gaseous SnCl2(NMe2)2 (name: dichlorobis(dimethylamido)tin) was studied in G0W0@ωB97X-D3(BJ)//ωB97X-D3(BJ) (remark: not checked against measurements), where its electron binding energy of occupied level 8, numbered downward from the highest with degenerate levels taken together equals 13.1 eV, its electron binding energy of occupied level 9, numbered downward from the highest with degenerate levels taken together equals 13.4 eV, its electron binding energy of occupied level 10, numbered downward from the highest with degenerate levels taken together equals 14.2 eV, its electron binding energy of occupied level 11, numbered downward from the highest with degenerate levels taken together equals 14.9 eV, its electron binding energy of occupied level 12, numbered downward from the highest with degenerate levels taken together equals 15.4 eV and its electron binding energy of occupied level 13, numbered downward from the highest with degenerate levels taken together equals 15.8 eV.
gaseous MgCp(SH) (name: (cyclopentadienyl)(sulfanyl)magnesium) was studied in G0W0@ωB97X-D3(BJ)//ωB97X-D3(BJ) (remark: not checked against measurements), where its electron binding energy of occupied level 8, numbered downward from the highest with degenerate levels taken together equals 14.1 eV, its electron binding energy of occupied level 9, numbered downward from the highest with degenerate levels taken together equals 17.8 eV, its electron binding energy of occupied level 10, numbered downward from the highest with degenerate levels taken together equals 18.3 eV, its electron binding energy of occupied level 11, numbered downward from the highest with degenerate levels taken together equals 21.1 eV, its electron binding energy of occupied level 12, numbered downward from the highest with degenerate levels taken together equals 22.8 eV and its electron binding energy of occupied level 13, numbered downward from the highest with degenerate levels taken together equals 27.3 eV.
gaseous SbMe2(iPr) (name: isopropyldimethylantimony) was studied in G0W0@ωB97X-D3(BJ)//ωB97X-D3(BJ) (remark: not checked against measurements), where its electron binding energy of occupied level 8, numbered downward from the highest with degenerate levels taken together equals 14.8 eV, its electron binding energy of occupied level 9, numbered downward from the highest with degenerate levels taken together equals 15.4 eV, its electron binding energy of occupied level 10, numbered downward from the highest with degenerate levels taken together equals 16.5 eV, its electron binding energy of occupied level 11, numbered downward from the highest with degenerate levels taken together equals 19.2 eV, its electron binding energy of occupied level 12, numbered downward from the highest with degenerate levels taken together equals 21.9 eV and its electron binding energy of occupied level 13, numbered downward from the highest with degenerate levels taken together equals 22.3 eV.
Within G0W0@ωB97X-D3(BJ)//ωB97X-D3(BJ), gaseous SnMe3(SiH3) (name: trimethyl(silyl)tin) (remark: not checked against measurements) is found to have an electron binding energy of occupied level 8, numbered downward from the highest with degenerate levels taken together of 21.9 eV and an electron binding energy of occupied level 9, numbered downward from the highest with degenerate levels taken together of 22.4 eV.